crystal & space group & case & method & surface energy per unit area [J m-2] \\
\hline
Ge1 Li2 N2 & P2$_1$/c, monoclinic & (100) face & r²SCAN & 0.6 \\